Simulation summary

| Formula | Space group | Case | Theory | Remark | Result |
|---|---|---|---|---|---|
| monoclinic Pt2MgGa2 | Cm, No. 8 | - | SG4 | - | density of states within about 0.4 eV of the Fermi energy 0.339 states/eV per atom |
| hR6-CaSi2 | - | neutral missing Ca atom (VCa), 24-atom supercell | revTPSS | doubtful | density of states within about 0.4 eV of the Fermi energy 0.195 states/eV per atom |
| cubic Mn3Fe8Si5 | Pm-3m, No. 221 | neutral missing Si atom (VSi) (site 2 of 3), 32-atom supercell | GGA-PBEsol | - | density of states within about 0.4 eV of the Fermi energy 0.729 states/eV per atom; spin polarisation in the vicinity of the Fermi level 69.99 %; net spin magnetization integrated over the cell 14 Bohr magnetons; maximum site-projected spin moment 2.283 Bohr magnetons |
| tetragonal Mg4RhNi | P4/mmm, No. 123 | neutral missing Ni atom (VNi), 24-atom supercell | HSE | - | density of states within about 0.4 eV of the Fermi energy 0.338 states/eV per atom |
| cubic PdSn2 | Fm-3m, No. 225 | - | GGA-PBEsol | doubtful | density of states within about 0.4 eV of the Fermi energy 0.398 states/eV per atom |
| triclinic TaW | P-1, No. 2 | Zr dopant on a Ta site (ZrTa) (site 3 of 4), 1/16 substitution | WC | - | density of states within about 0.4 eV of the Fermi energy 0.736 states/eV per atom |
| rhombohedral Au6In | R-3, No. 148 | - | HSE | - | density of states within about 0.4 eV of the Fermi energy 0.245 states/eV per atom |
| monoclinic W3Si5C8 | Pm, No. 6 | - | optPBE-vdW | - | density of states within about 0.4 eV of the Fermi energy 0.364 states/eV per atom |
| orthorhombic Sr4CrMoO8 | Cmmm, No. 65 | - | v2-sregTM | - | density of states within about 0.4 eV of the Fermi energy 0.261 states/eV per atom; spin polarisation in the vicinity of the Fermi level 31.49 %; maximum site-projected spin moment 2.499 Bohr magnetons |
| tetragonal Cr7Ge | P4/mmm, No. 123 | intermediate pair configuration | MS-PBEl | doubtful | density of states within about 0.4 eV of the Fermi energy 0.458 states/eV per atom; spin polarisation in the vicinity of the Fermi level -75.79 %; net spin magnetization integrated over the cell 4.103 Bohr magnetons; maximum site-projected spin moment 2.413 Bohr magnetons |
| triclinic BaMg3Ga2 | P-1, No. 2 | neutral missing Ba atom (VBa), 36-atom supercell | r2SCAN+D3(BJ)-ATM | - | density of states within about 0.4 eV of the Fermi energy 0.476 states/eV per atom |
| orthorhombic IrRh3 | Pmmm, No. 47 | - | GGA-PBEsol | - | density of states within about 0.4 eV of the Fermi energy 1.208 states/eV per atom |
| tetragonal SrMgZnGa2 | I-4m2, No. 119 | Al dopant on a Ga site (AlGa), dopant: Al, 10% | TASK | - | density of states within about 0.4 eV of the Fermi energy 0.364 states/eV per atom |
| Ti2IrGe2 | P4/mnc | - | r²SCAN | - | density of states within about 0.4 eV of the Fermi energy 0.638 states/eV per atom |
| tetragonal PdNiGe | P4/nmm, No. 129 | - | r2SCAN+SOC | - | density of states within about 0.4 eV of the Fermi energy 0.208 states/eV per atom |
| orthorhombic BaIr2Sn2 | Cmme, No. 67 | Ga dopant on a Sn site (GaSn) (4-fold site), 1/12 substitution | vdW-DF-cx | - | density of states within about 0.4 eV of the Fermi energy 0.585 states/eV per atom |
| tetragonal TiTaMo2 | P4/mmm, No. 123 | Zr dopant on a Ta site (ZrTa), 1/8 substitution | HSE | - | density of states within about 0.4 eV of the Fermi energy 1.067 states/eV per atom |
| rhombohedral Hf6TiN7 | R-3m, No. 166 | O dopant on a N site (ON) (site 2 of 4), dopant: O, 14.3% | r2SCAN-L | - | density of states within about 0.4 eV of the Fermi energy 0.348 states/eV per atom |
| monoclinic V5As3 | C2/c, No. 15 | - | r²SCAN | - | density of states within about 0.4 eV of the Fermi energy 0.702 states/eV per atom |
| rhombohedral Y2Rh3Ge | R-3m, No. 166 | La dopant on an Y site (LaY), 1/8 substitution | r2SCAN+SOC | - | density of states within about 0.4 eV of the Fermi energy 0.499 states/eV per atom |
| δ′-NbN | P63/mmc | F substituting for N, 12.5% F | HSE | - | density of states within about 0.4 eV of the Fermi energy 0.246 states/eV per atom |
| zinc blende InBi | - | - | GGA-PBEsol | - | density of states within about 0.4 eV of the Fermi energy 0.131 states/eV per atom |
| tetragonal Sc6ZnIn | P4/mmm, No. 123 | Cd dopant on a Zn site (CdZn), 1/4 substitution | LDA | - | density of states within about 0.4 eV of the Fermi energy 1.433 states/eV per atom |
| tetragonal RuAl5 | I4/mcm, No. 140 | - | HSE | - | density of states within about 0.4 eV of the Fermi energy 0.359 states/eV per atom; modulus of rigidity (Hill average) 34.45 GPa; isotropic Young's modulus in the Voigt–Reuss–Hill (VRH) scheme 93.81 GPa; C11 179.5 GPa; C12 69.56 GPa; C13 63.71 GPa |
| tetragonal TiAgAl2 | P4mm, No. 99 | neutral missing Al atom (VAl) (next to 8 Al and 4 Ti), 32-atom supercell | GGA-PBEsol | - | density of states within about 0.4 eV of the Fermi energy 0.624 states/eV per atom |
| monoclinic TiWNi2Si2 | P21/m, No. 11 | Al dopant on a Ni site (AlNi) (site 2 of 2), 1/8 substitution | HSE | - | density of states within about 0.4 eV of the Fermi energy 0.381 states/eV per atom |
| tetragonal Au4Cu | I4/mmm, No. 139 | - | HSE | doubtful | density of states within about 0.4 eV of the Fermi energy 0.212 states/eV per atom |
| rhombohedral Zr6Ti12O | R-3m, No. 166 | neutral H in an interstitial position (H_i), 38-atom supercell | r²SCAN | - | density of states within about 0.4 eV of the Fermi energy 1.056 states/eV per atom |
| Ti2ZnN | P63/mmc | Si substituting for Zn, 25% Si | r²SCAN | - | density of states within about 0.4 eV of the Fermi energy 0.487 states/eV per atom |
| orthorhombic Sc4SbTe3 | Cmmm, No. 65 | Bi dopant on a Sb site (BiSb), 1/4 substitution | LDA | - | density of states within about 0.4 eV of the Fermi energy 0.722 states/eV per atom |
| triclinic Sr2Pt2GaSn3 | P1, No. 1 | - | EV93 | - | density of states within about 0.4 eV of the Fermi energy 0.354 states/eV per atom |
| orthorhombic PdZn5 | Amm2, No. 38 | - | WC | - | density of states within about 0.4 eV of the Fermi energy 0.256 states/eV per atom |